Calculated properties

DFT-LDA run on InAl2N2P [Cm], substitutional arsenic on the nitrogen site (site 3 of 4), 1 in 12 (remark: doubtful: it includes the strain energy of another functional's geometry) finished: ΔE_sub = 2.10 eV